Computed values

compound & case & theory & remark & smallest bond length d(Co–Si) [Å] & longest Co–Si bond length [Å] & Co–Ti(ads) bond length [Å] \\
\hline
bare CoSi2(111), ending in a Si-Co-Si trilayer & surface Co atom (bonded to 7 Si, and to Ti of the adsorbate; 0.5 Å below the adsorbate-free surface's top heavy atom) beside intact adsorbed TiBr4, coverage 0.91 per nm² & r2SCAN+rVV10 & partly dissociated, with a bond stretched by over 18%; at best metastable, as a reacted form is lower & 2.20 & 2.45 & 2.38 \\